| crystal | space group | case | functional | remark | result |
|---|---|---|---|---|---|
| cobalt disilicide (CoSi2) | - | close-packed ledge of type A, with a fourfold microfacet, on (111)-oriented surfaces, fluorite structure, unreconstructed, terrace ending in a whole Si-Co-Si layer, one layer high, from the vicinal (223) surface with terraces 15.2 Å wide, lowest-energy edge termination in PBEsol at midway chemical potentials, whose least coordinated atom is Si with 5 neighbours, with 1 more Si atom per period than the crystal and its terraces would have | LDA on rescaled PBEsol geometries | the same calculation in r2SCAN+rVV10 missed its lab check | step formation energy per period (chemical potentials midway between the pure elements' limits) 874 meV; step formation energy per length (chemical potentials midway between the pure elements' limits) 233.7 meV/Å; step formation energy per period (Co-rich, at pure Co's chemical potential) 1335 meV; step formation energy per period (Si-rich, at pure Si's chemical potential) 412 meV |
| copper (Cu) | No. 225 | [001] step on the (110) surface, unreconstructed, one layer high, from the vicinal (210) surface with terraces 3.8 Å wide | LDA on rescaled PBEsol geometries | the same calculation in r2SCAN+rVV10 missed its lab check | step formation energy per period 177 meV; step formation energy per length 50.1 meV/Å |
| nickel disilicide (NiSi2) | - | type-B ledge (close-packed, with a triangular microfacet as its riser) on the (111)-oriented surface, fluorite structure, unreconstructed, terrace ending in a whole Si-Ni-Si layer, one layer high, from the vicinal (331) surface with terraces 7.7 Å wide, lowest-energy edge termination in PBEsol at midway chemical potentials, whose least coordinated atom is Ni with 6 neighbours, stoichiometric | PBEsol | the same calculation in r2SCAN+rVV10 missed its lab check | step formation energy per period 424 meV; step formation energy per length 111.1 meV/Å |
| molybdenum (Mo) | No. 229 | step running along [0-11] that results from misorientation towards (100) on the (211) surface, unreconstructed, one layer high, from the vicinal (411) surface with terraces 4.5 Å wide | r2SCAN+rVV10 on rescaled PBEsol geometries | this method missed its lab check; depends on the convention for the terraces' area, here their perpendicular projection | step formation energy per period 435 meV; step formation energy per length 97.6 meV/Å |
| Ru | P63/mmc | step along [1-210] (that of faces tilted towards (10-10)) on the (10-11) surface, unreconstructed, terrace ending in a close pair of planes, one layer high, from the vicinal (20-21) surface with terraces 8.5 Å wide, lowest-energy edge termination in PBEsol, whose least coordinated atom is Ru with 8 neighbours | LDA on rescaled PBEsol geometries | the same calculation in r2SCAN+rVV10 missed its lab check; depends on the convention for the terraces' area, here their perpendicular projection | step formation energy per period 310 meV; step formation energy per length 116.0 meV/Å |